Calculated properties

- Mo2Pd10CuAg3 (Amm2): r2SCAN+SOC (remark: doubtful: it includes the strain energy of another functional's geometry) mixing energy relative to MoPd₅Ag₂ and MoPd₅Cu₂ in the I4/mmm structure 13.99 meV per atom